We ran DFT-PBEsol on the band of the rock of CH3 bonded to C (mixed with the C-C stretch of CH3 bonded to C; one mode per cell) at the reacting site before the step (O)2Hf(NEtMe)2* + H2O → (O)2Hf(NEtMe)(OH)* + HNEtMe (earlier: Hf(NEtMe)4 binds at O-H and loses NEtMe as HNEtMe, then the grafted group loses NEtMe as HNEtMe to another O-H) on amorphous SiO$_2$ with 4.1 OH/nm² (simulation cell of 1.5 nm²) (remark: such values missed their lab check in r2SCAN+rVV10; one small patch, and a learned potential made the glass) and found that its harmonic frequency is 1049 1/cm.
When the removal of one surface atom as Si(g) on asymmetric-dimer Si$_{0.5}$Ge$_{0.5}$(100)-p(2×2) dosed from the pristine state to 1.6 adsorbed O per nm² (cell area 1.23 nm²) is calculated with HSE06//r2SCAN+rVV10 (remark: not checked against measurements; a rebuilt layer, which a real surface needn't reach; an upper bound; one random arrangement of the alloy), the lowest removal energy found among the sites, with any ligands supplied by the surface is 6.22 eV.
We ran vdW-DF2 on HfCp(NMe2)3 on bare Rh(111) (intact molecule, surface coverage 1.01 nm^-2) (remark: partly dissociated, with a bond stretched by over 18%) and found that its shortest bond from adsorbate Hf to surface Rh is 2.69 Å.
When a Ga atom (bonded to 4 O; to 5 O without the defect; 2.19 Å from the defect) at an O vacancy holding two H (charge +2; as one H on metal and a hydroxyl; the missing O was bonded to 3 Ga; nearest metals Ga at 1.8 Å, Ga at 2.0 Å, Ga at 2.2 Å, Ga at 3.1 Å and Zn at 3.6 Å) in amorphous Ga-Zn oxide (Ga:Zn = 5:1) is calculated with DFT (r2SCAN) (remark: not checked against measurements; a learned potential made the glass; without the cell's charged background, about 0.2 eV higher per unit of positive charge; with the core hole its sign may differ), the initial-state contribution to the Ga 1s binding energy shift from the average over Ga atoms in the defect-free film is 0.33 eV and the change in the atom's initial-state Ga 1s binding energy on introducing the defect is 0.29 eV.
We ran r2SCAN ΔSCF on r2SCAN+rVV10 geometries on an F atom (bonded to C; 2.3 Å above the adsorbate-free surface's top heavy atom; one of 3 alike) of intact adsorbed hexafluoroacetylacetone (enol) on clean GaAs(110) surface (surface coverage 0.74 nm⁻²) (remark: not checked against measurements) and found that its core-level F 1s binding-energy shift relative to F bonded to C in gaseous Hhfac, a mean over 3 such atoms is -1.89 eV, its initial-state part of the F 1s shift (relative to F bonded to C in gaseous Hhfac, a mean over 3 such atoms) is -0.31 eV and its final-state (screening) part of the F 1s shift (relative to F bonded to C in gaseous Hhfac, a mean over 3 such atoms) is -1.58 eV.
When Ir(C$_2$H$_4$)(acac) + SiH$_2$Cl$_2$ → IrH(SiHCl$_2$)(C$_2$H$_4$)(acac) (gas phase, oxidative addition) (acac: acetylacetonate) is calculated with PW6B95-D3(BJ)//ωB97X-D3(BJ) (remark: the same calculation in ωB97M-V missed its lab check on transition metals' reaction enthalpies), the molar reaction enthalpy Δ$_r$H at T = 298 K is -259.2 kJ/mol.
We ran ωB97X-D3(BJ) on the gas-phase protolysis TiF4 + PH3 → Ti(PH2)F3 + HF and found that its length of the first reactant's titanium–fluorine bond undergoing reaction is 1.74 Å, its Mayer bond order of the first reactant's reacting titanium–fluorine bond is 0.98, its Hirshfeld partial charge on the Ti atom of the first reactant is 0.84 e, its reacting H-P bond distance in reactant 2 is 1.42 Å and its H–P Mayer bond order in the second reactant (reacting bond) is 0.98.
When the $\mathrm{Vac_{Ga}}$–$\mathrm{H_{i}}$ pair in β-Ga$_2$O$_3$ (C2/m) (at the Ga site with 4 O neighbors (average distance 1.84 Å), spin moment 2 μB in the 0 charge state and 1 μB in the -1 charge state, with the 0 charge state in a metastable structure) is calculated with DFT (r2SCAN) (remark: one charge is never the lowest (negative U); the spin is unsure; from an extrapolated curve; such barriers missed their lab check, and real ones can be far lower), the electron capture barrier E$_b$ (classical, CCD, initial charge state q = 0) is 0.65 eV and the Marcus barrier for conduction-band electron capture by the 0 charge state is 0.94 eV.